Q: What does r2SCAN meta-GGA give for tetragonal BiAu3CaF2 in P4mm, No. 99?
A: The V/N is 21 Å³/atom.

Task: estimate the r2SCAN meta-GGA result for rhombohedral Al5Fe2Ge3 in R-3m, No. 166.
Answer: net magnetic moment μ 0.5 μ_B/atom

Task: estimate the r2SCAN+U result for trigonal Mn3Na2SiO6 in P-31m, No. 162.
Answer: net magnetic moment μ 0.0 μ_B/atom

Q: What does r2SCAN+rVV10 give for monoclinic ScSbSe2 in C2/m, No. 12?
A: The calculated minimum direct energy gap is 0.62 eV.

Task: estimate the r2SCAN meta-GGA result for AgAlI4 in I-4.
Answer: volumetric mass density 4.31 g/cm3, energy above the convex hull of competing phases -38 meV atom⁻¹ and atomisation energy per atom 2.57 eV atom⁻¹

Task: estimate the r2SCAN+rVV10 result for orthorhombic scandium sesquiselenide (Sc2Se3) in Immm, No. 71.
Answer: V/N 24 Å³/atom

Task: estimate the r2SCAN+rVV10 result for monoclinic Ni2La2Se5 in P2_1/c, No. 14.
Answer: volumetric mass density 6.61 g/cm3, energy above the convex hull of competing phases 63 meV atom⁻¹ and atomisation energy per atom 4.94 eV atom⁻¹

Q: What does r2SCAN meta-GGA give for B2O3 in Imm2?
A: The net magnetic moment μ is 0.0 μ_B/atom.

Q: What does r2SCAN meta-GGA give for hexagonal Cm6NiSb2 in P-62m, No. 189?
A: The bulk modulus B0 is 60 GPa.

Task: estimate the r2SCAN meta-GGA result for hexagonal Ti3AlN5 in P6_3/mmc, No. 194.
Answer: formation energy -1.5 eV atom⁻¹

Q: What does r2SCAN+U give for monoclinic Tc2MoMn2F15 in Cc, No. 9?
A: The bulk modulus B0 is 22 GPa.

Q: What does r2SCAN meta-GGA give for orthorhombic SnSr3OSe4 in Cmc2_1, No. 36?
A: The V/N is 27 Å³/atom.

Task: estimate the r2SCAN meta-GGA result for cubic GaCoFeNb in F-43m, No. 216.
Answer: formation energy -0.2 eV atom⁻¹

Task: estimate the r2SCAN+rVV10 result for MnTeCl6 in Pnn2.
Answer: G 15 GPa and elastic modulus 38 GPa

Q: What does r2SCAN meta-GGA give for CaV4CoInSi in I4/mmm (remark: the magnetic order is undecided)?
A: The net magnetic moment μ is 0.0 μ_B/atom.

Q: What does r2SCAN meta-GGA give for Mo3Ge2 in C2/m?
A: The volumetric mass density is 9.51 g/cm3, the energy above the convex hull of competing phases is 83 meV atom⁻¹, the atomisation energy per atom is 5.00 eV atom⁻¹ and the electronic DOS g(EF) is 0.50 per eV per atom.

Q: What does r2SCAN meta-GGA give for Ir(OH)3 in P212121?
A: The V/N is 8 Å³/atom.

Task: estimate the r2SCAN+U result for tetragonal VMg2O4 in I4_1/amd, No. 141.
Answer: formation energy -2.8 eV atom⁻¹

Task: estimate the G₀W₀@r2SCAN result for orthorhombic strontium tetraborate (SrB4O7) in P2_12_12, No. 18.
Answer: calculated Eg,dir − Eg (G0W0, no excitonic effects) 0.49 eV

Q: What does r2SCAN+U give for orthorhombic Mg2CuO3 in Immm, No. 71?
A: The net magnetic moment μ is 0.0 μ_B/atom.

Q: What does r2SCAN+U give for monoclinic CoYSr2O5 in C2/m, No. 12?
A: The net magnetic moment μ is 0.0 μ_B/atom.

Task: estimate the r2SCAN+U result for monoclinic KMgFeP2O8 in P2_1/c, No. 14.
Answer: bulk modulus B0 64 GPa

Q: What does r2SCAN+rVV10 give for orthorhombic BiSn2Al in Pmm2, No. 25?
A: The volumetric mass density is 5.84 g/cm3, the energy above the convex hull of competing phases is 69 meV atom⁻¹, the atomisation energy per atom is 3.24 eV atom⁻¹ and the electronic DOS g(EF) is 0.04 per eV per atom.

Task: estimate the r2SCAN+U result for BiFeO4 in I41md.
Answer: G 75 GPa and elastic modulus 197 GPa